Crystal & Symmetry & System & Theory & Remark & Maximum zone-center phonon frequency (no LO-TO splitting) [cm^-1] \\
\hline
Sc4Ni3In & R-3m & - & PET-OMat-S (machine-learned potential) & without LO-TO splitting & 244 \\
C$_{26}$H$_{18}$Se$_{2}$ & P-1, #2 & P = 2 GPa & r²SCAN+D3(BJ) & without LO-TO splitting & 3246 \\
LiHf$_{2}$N$_{3}$ & P-3m1, #164 & - & BEEF-vdW & without LO-TO splitting & 640 \\
Au$_{3}$PS$_{4}$ & P-43m, #215 & - & vdW-DF-cx & without LO-TO splitting & 405 \\
RuPtRhAl & F-43m, #216 & - & DFT (r2SCAN) & without LO-TO splitting & 258 \\
ordered Ni$_{2}$In$_{0.5}$Ga$_{2.5}$ & Cm, #8 & - & PET-OMat-S (machine-learned potential) & without LO-TO splitting & 265 \\
HfZr$_{4}$Zn & P4/mmm, #123 & - & DFT-PBEsol & without LO-TO splitting & 188 \\
Rb$_{2}$GeClBr$_{5}$ & I4mm, #107 & - & PET-OMat-S (machine-learned potential) & without LO-TO splitting & 263 \\
ZrW$_{2}$Se$_{8}$ & P-3m1, #164 & - & PET-OMat-S+D3(BJ) (machine-learned potential) & without LO-TO splitting & 333 \\
TaNbSe$_{5}$ & C2/m, #12 & - & MACE-MPA-0 (machine-learned potential) & without LO-TO splitting & 239 \\
In$_{2}$NbVO$_{8}$ & P2, #3 & - & CHGNet 0.3.0 (machine-learned potential) & without LO-TO splitting & 694 \\
RbNaRhF$_{6}$ & P312, #149 & - & DFT (r2SCAN) & without LO-TO splitting & 580 \\
BaIrBi$_{2}$ & Cmcm, #63 & - & PET-OMat-S (machine-learned potential) & without LO-TO splitting & 143 \\
Ni$_{2}$CrAl$_{3}$O$_{8}$ & R-3m, #166 & - & rigid-ion Morse (force field) & without LO-TO splitting & 929 \\
Au$_{2}$Pb & Fd-3m, #227 & under biaxial strain of -1% in the (001) plane & DFT (LDA) & without LO-TO splitting & 224 \\
TaPd$_{12}$ & Im-3, #204 & - & DFT-PBEsol & without LO-TO splitting & 227 \\
EuLiTeF & P4/nmm, #129 & - & DFT (r2SCAN) & without LO-TO splitting & 386 \\
Cu$_{3}$TeF$_{8}$ & C222, #21 & - & SevenNet-0 (machine-learned potential) & doubtful: it relaxed to a cell whose proportions differ from the given one's by over 8%; without LO-TO splitting & 420 \\
ordered Ba$_{1.5}$Sr$_{0.5}$SnO$_{3}$ & P-3m1, #164 & - & DFT-PBEsol & without LO-TO splitting & 666 \\
BaHOI & P6$_{3}$mc, #186 & - & SevenNet-0 (machine-learned potential) & without LO-TO splitting & 3653 \\
CsTlLi$_{2}$Br$_{4}$ & I-42m, #121 & - & SOGGA & without LO-TO splitting & 260 \\
Ba$_{2}$AsTaO$_{6}$ & Fm-3m, #225 & - & MACE-MPA-0 (machine-learned potential) & without LO-TO splitting & 719 \\
C$_{14}$H$_{14}$N$_{4}$O$_{4}$ & P-1, #2 & P = 4 GPa & r²SCAN+D3(BJ) & without LO-TO splitting & 3262 \\
K$_{2}$Li$_{2}$HfSe$_{4}$ & C2/m, #12 & - & PET-OMAD-S+D3(BJ) (machine-learned potential) & without LO-TO splitting & 451 \\